First-principles data

We ran r2SCAN+rVV10 on SnCs2OSe2 (C2/m) and found that its net magnetic moment μ is 0.0 μB/atom. When Mn2Sr5Na4Te9 (I4/mmm) is calculated with r²SCAN, the net magnetic moment μ is 0.0 μB/atom. We ran r²SCAN on In4Pt5Pa2 (R3m) and found that its net magnetic moment μ is 0.0 μB/atom. We ran r2SCAN+rVV10 on AgRb3O2 (Ibam) and found that its net magnetic moment μ is 0.0 μB/atom. When CdPb2F6 (P-3m1) is calculated with GGA-PBE, the net magnetic moment μ is 0.0 μB/atom. When MgCdFeO4 (C2/c) is calculated with r2SCAN+U, the net magnetic moment μ is 0.0 μB/atom. We ran r²SCAN on CuNaK2H6 (I4/mmm) and found that its net magnetic moment μ is 0.0 μB/atom. We ran r2SCAN+rVV10 on SnGeO2 (Pmma) and found that its net magnetic moment μ is 0.0 μB/atom. When GaInNi3Se2 (R-3m) is calculated with r²SCAN (remark: the magnetic order is undecided), the net magnetic moment μ is 0.0 μB/atom. When MnCuRb2O4 (I-4) is calculated with GGA-PBE, the net magnetic moment μ is 0.2 μB/atom. We ran GGA-PBE on Ti3HC2O2 (P-3m1) and found that its net magnetic moment μ is 0.0 μB/atom. When Eu2IF3 (P-3m1) is calculated with r2SCAN+rVV10, the net magnetic moment μ is 2.3 μB/atom. We ran r2SCAN+rVV10 on TlPS3 (Immm) and found that its net magnetic moment μ is 0.0 μB/atom. When FeBrF2 (P4/nmm) is calculated with r2SCAN+rVV10, the net magnetic moment μ is 0.0 μB/atom. We ran r²SCAN on VLiH3 (R-3c) and found that its net magnetic moment μ is 0.0 μB/atom. We ran GGA-PBE on CdBiSe2Br (Pnma) and found that its net magnetic moment μ is 0.0 μB/atom. We ran r2SCAN+rVV10 on SnLaI (P-3m1) and found that its net magnetic moment μ is 0.0 μB/atom. When UMnBa2O6 (Fm-3m) is calculated with r2SCAN+U, the net magnetic moment μ is 0.5 μB/atom. We ran GGA-PBE on PtCs2Sb2 (Cmmm) and found that its net magnetic moment μ is 0.1 μB/atom. We ran r²SCAN on Rb4AgAu3 (Im-3m) and found that its net magnetic moment μ is 0.0 μB/atom. When BaAgSF (P4/nmm) is calculated with r²SCAN, the net magnetic moment μ is 0.0 μB/atom. When SbOBr (P4/nmm) is calculated with r2SCAN+D4, the net magnetic moment μ is 0.0 μB/atom. When FeCdO3 (R-3c) is calculated with r2SCAN+U, the net magnetic moment μ is 0.8 μB/atom. We ran r2SCAN+rVV10 on NaMn2Mo2O10H3 (C2/m) and found that its net magnetic moment μ is 0.0 μB/atom.